formula, symmetry, functional, result
RbAgCuF6, C2, DFT-r2SCAN, mean electron effective mass 9.00 m_e
Y2RuAu, P4/mmm, DFT-r2SCAN, elastic constant (C11) 179 GPa; elastic constant (C12) 61.2 GPa; elastic constant (C13) 78.1 GPa; elastic constant (C33) 147 GPa; elastic constant (C44) 38.1 GPa; elastic constant (C66) 29.7 GPa
FeMoO4F, P4/nmm, DFT-r2SCAN, Curie Weiss temperature -271 K
CoNi2Ir, Pmm2, DFT-r2SCAN, interband ε2 (3 eV) 16; interband ε2 (5 eV) 5.4